formula	space group	functional	result
Na3Mn2SbO6	C2/m, No. 12	r²SCAN+U	root-mean-square displacement of sodium atoms along a at 298 K 0.109 Å; Na rms displacement from equilibrium along b, ⟨u_b²⟩^(1/2), at 298 K 0.101 Å; rms displacement of Na along c at 298 K 0.099 Å; root-mean-square displacement of manganese atoms along a at 298 K 0.072 Å; Mn rms displacement from equilibrium along b, ⟨u_b²⟩^(1/2), at 298 K 0.071 Å; rms displacement of Mn along c at 298 K 0.087 Å
ZnAl2GeN4	I-42m, No. 121	DFT (r2SCAN)	rms displacement of N along c at 298 K 0.062 Å; root mean square atomic displacement (N, ⊥ c, 298 K) 0.060 Å
LaAsTe	Pnma, No. 62	r²SCAN+rVV10	root-mean-square displacement of tellurium atoms along a at 298 K 0.092 Å; Te rms displacement from equilibrium along b, ⟨u_b²⟩^(1/2), at 298 K 0.085 Å; rms displacement of Te along c at 298 K 0.090 Å
K2Cu(SO4)Cl2	Pnma	DFT (r2SCAN)	root-mean-square displacement of potassium atoms along a at 298 K 0.141 Å; K rms displacement from equilibrium along b, ⟨u_b²⟩^(1/2), at 298 K 0.154 Å; rms displacement of K along c at 298 K 0.167 Å; root-mean-square displacement of copper atoms along a at 298 K 0.127 Å; Cu rms displacement from equilibrium along b, ⟨u_b²⟩^(1/2), at 298 K 0.205 Å; rms displacement of Cu along c at 298 K 0.126 Å
LaY2ScSe6	R3, No. 146	r²SCAN+rVV10	rms displacement of Se along c at 298 K 0.120 Å; root mean square atomic displacement (Se, ⊥ c, 298 K) 0.113 Å
BaGa(BO3)F2	P63/m, No. 176	DFT (r2SCAN)	rms displacement of Ba along c at 298 K 0.089 Å; root mean square atomic displacement (Ba, ⊥ c, 298 K) 0.091 Å; rms displacement of Ga along c at 298 K 0.087 Å; root mean square atomic displacement (Ga, ⊥ c, 298 K) 0.071 Å; rms displacement of B along c at 298 K 0.095 Å; root mean square atomic displacement (B, ⊥ c, 298 K) 0.071 Å
orthorhombic perovskite SmFeO3	-	r²SCAN+U	root-mean-square displacement of samarium atoms along a at 298 K 0.065 Å; Sm rms displacement from equilibrium along b, ⟨u_b²⟩^(1/2), at 298 K 0.068 Å; rms displacement of Sm along c at 298 K 0.070 Å; root-mean-square displacement of iron atoms along a at 298 K 0.063 Å; Fe rms displacement from equilibrium along b, ⟨u_b²⟩^(1/2), at 298 K 0.061 Å; rms displacement of Fe along c at 298 K 0.063 Å
SrAgO2	C2/m, No. 12	DFT (r2SCAN)	root-mean-square displacement of oxygen atoms along a at 298 K 0.093 Å; O rms displacement from equilibrium along b, ⟨u_b²⟩^(1/2), at 298 K 0.092 Å; rms displacement of O along c at 298 K 0.110 Å
BaZnSnF6	P3, No. 143	DFT (r2SCAN)	rms displacement of Ba along c at 298 K 0.102 Å; root mean square atomic displacement (Ba, ⊥ c, 298 K) 0.118 Å; rms displacement of Zn along c at 298 K 0.138 Å; root mean square atomic displacement (Zn, ⊥ c, 298 K) 0.092 Å; rms displacement of Sn along c at 298 K 0.113 Å; root mean square atomic displacement (Sn, ⊥ c, 298 K) 0.122 Å
SbBrO2F6	P2/c, No. 13	r²SCAN+rVV10	root-mean-square displacement of antimony atoms along a at 298 K 0.115 Å; Sb rms displacement from equilibrium along b, ⟨u_b²⟩^(1/2), at 298 K 0.132 Å; rms displacement of Sb along c at 298 K 0.125 Å; root-mean-square displacement of bromine atoms along a at 298 K 0.125 Å; Br rms displacement from equilibrium along b, ⟨u_b²⟩^(1/2), at 298 K 0.137 Å; rms displacement of Br along c at 298 K 0.143 Å
SrAl2Te2Se2	Cccm, No. 66	r²SCAN+rVV10	root-mean-square displacement of strontium atoms along a at 298 K 0.162 Å; Sr rms displacement from equilibrium along b, ⟨u_b²⟩^(1/2), at 298 K 0.153 Å; rms displacement of Sr along c at 298 K 0.113 Å; root-mean-square displacement of aluminum atoms along a at 298 K 0.093 Å; Al rms displacement from equilibrium along b, ⟨u_b²⟩^(1/2), at 298 K 0.120 Å; rms displacement of Al along c at 298 K 0.122 Å
BaLa3Ti4O12	P1, No. 1	r²SCAN+U	root-mean-square displacement of barium atoms along a at 298 K 0.074 Å; Ba rms displacement from equilibrium along b, ⟨u_b²⟩^(1/2), at 298 K 0.072 Å; rms displacement of Ba along c at 298 K 0.074 Å; root-mean-square displacement of lanthanum atoms along a at 298 K 0.082 Å; La rms displacement from equilibrium along b, ⟨u_b²⟩^(1/2), at 298 K 0.076 Å; rms displacement of La along c at 298 K 0.078 Å
In4SnSe8	R3m	r²SCAN+rVV10	rms displacement of In along c at 298 K 0.137 Å; root mean square atomic displacement (In, ⊥ c, 298 K) 0.138 Å; rms displacement of Sn along c at 298 K 0.107 Å; root mean square atomic displacement (Sn, ⊥ c, 298 K) 0.144 Å; rms displacement of Se along c at 298 K 0.121 Å; root mean square atomic displacement (Se, ⊥ c, 298 K) 0.128 Å
CdZnTeSe	Cc	r²SCAN+rVV10	root-mean-square displacement of tellurium atoms along a at 298 K 0.113 Å; Te rms displacement from equilibrium along b, ⟨u_b²⟩^(1/2), at 298 K 0.116 Å; rms displacement of Te along c at 298 K 0.119 Å; root-mean-square displacement of selenium atoms along a at 298 K 0.113 Å; Se rms displacement from equilibrium along b, ⟨u_b²⟩^(1/2), at 298 K 0.116 Å; rms displacement of Se along c at 298 K 0.109 Å
CoAl2Si2	C2/m, No. 12	DFT (r2SCAN)	root-mean-square displacement of silicon atoms along a at 298 K 0.077 Å; Si rms displacement from equilibrium along b, ⟨u_b²⟩^(1/2), at 298 K 0.077 Å; rms displacement of Si along c at 298 K 0.068 Å
IrSiSe	P21/c	DFT (r2SCAN)	root-mean-square displacement of iridium atoms along a at 298 K 0.054 Å; Ir rms displacement from equilibrium along b, ⟨u_b²⟩^(1/2), at 298 K 0.051 Å; rms displacement of Ir along c at 298 K 0.053 Å; root-mean-square displacement of silicon atoms along a at 298 K 0.064 Å; Si rms displacement from equilibrium along b, ⟨u_b²⟩^(1/2), at 298 K 0.062 Å; rms displacement of Si along c at 298 K 0.062 Å
BeCdSn2P4	I-4, No. 82	DFT (r2SCAN)	rms displacement of P along c at 298 K 0.087 Å; root mean square atomic displacement (P, ⊥ c, 298 K) 0.089 Å
Sm4O4Se3	Amm2	DFT (r2SCAN)	root-mean-square displacement of samarium atoms along a at 298 K 0.077 Å; Sm rms displacement from equilibrium along b, ⟨u_b²⟩^(1/2), at 298 K 0.068 Å; rms displacement of Sm along c at 298 K 0.078 Å; root-mean-square displacement of oxygen atoms along a at 298 K 0.079 Å; O rms displacement from equilibrium along b, ⟨u_b²⟩^(1/2), at 298 K 0.072 Å; rms displacement of O along c at 298 K 0.091 Å
La3GaOS5	Pnma, No. 62	DFT (r2SCAN)	root-mean-square displacement of oxygen atoms along a at 298 K 0.090 Å; O rms displacement from equilibrium along b, ⟨u_b²⟩^(1/2), at 298 K 0.082 Å; rms displacement of O along c at 298 K 0.089 Å; root-mean-square displacement of sulfur atoms along a at 298 K 0.093 Å; S rms displacement from equilibrium along b, ⟨u_b²⟩^(1/2), at 298 K 0.091 Å; rms displacement of S along c at 298 K 0.094 Å
MnThSe3	Cmcm, No. 63	DFT (r2SCAN)	root-mean-square displacement of selenium atoms along a at 298 K 0.091 Å; Se rms displacement from equilibrium along b, ⟨u_b²⟩^(1/2), at 298 K 0.094 Å; rms displacement of Se along c at 298 K 0.087 Å
Zn5TeSe4	I-4m2	DFT (r2SCAN)	rms displacement of Zn along c at 298 K 0.114 Å; root mean square atomic displacement (Zn, ⊥ c, 298 K) 0.113 Å; rms displacement of Te along c at 298 K 0.097 Å; root mean square atomic displacement (Te, ⊥ c, 298 K) 0.099 Å; rms displacement of Se along c at 298 K 0.097 Å; root mean square atomic displacement (Se, ⊥ c, 298 K) 0.095 Å
FeNbS5	P21/m	r²SCAN+rVV10	root-mean-square displacement of iron atoms along a at 298 K 0.117 Å; Fe rms displacement from equilibrium along b, ⟨u_b²⟩^(1/2), at 298 K 0.097 Å; rms displacement of Fe along c at 298 K 0.104 Å; root-mean-square displacement of niobium atoms along a at 298 K 0.086 Å; Nb rms displacement from equilibrium along b, ⟨u_b²⟩^(1/2), at 298 K 0.068 Å; rms displacement of Nb along c at 298 K 0.086 Å
Li2MgGeO4	Pmn21, No. 31	DFT (r2SCAN)	root-mean-square displacement of germanium atoms along a at 298 K 0.065 Å; Ge rms displacement from equilibrium along b, ⟨u_b²⟩^(1/2), at 298 K 0.070 Å; rms displacement of Ge along c at 298 K 0.071 Å; root-mean-square displacement of oxygen atoms along a at 298 K 0.080 Å; O rms displacement from equilibrium along b, ⟨u_b²⟩^(1/2), at 298 K 0.082 Å; rms displacement of O along c at 298 K 0.085 Å
CdBeTe2	I-42d	r²SCAN+rVV10	rms displacement of Cd along c at 298 K 0.135 Å; root mean square atomic displacement (Cd, ⊥ c, 298 K) 0.123 Å; rms displacement of Be along c at 298 K 0.113 Å; root mean square atomic displacement (Be, ⊥ c, 298 K) 0.115 Å; rms displacement of Te along c at 298 K 0.105 Å; root mean square atomic displacement (Te, ⊥ c, 298 K) 0.101 Å